Simulation summary

| crystal | space group | theory | shear modulus (Hill average) [GPa] | Young's modulus (Hill average) [GPa] | elastic constant C11 [GPa] | elastic constant C12 [GPa] | elastic constant C13 [GPa] | elastic constant C33 [GPa] |
|---|---|---|---|---|---|---|---|---|
| tetragonal WSiAs | P4/nmm, No. 129 | PET-OMAD-S (machine-learned potential) | 75.19 | 197.7 | 212.3 | 163.8 | 133.4 | 330.9 |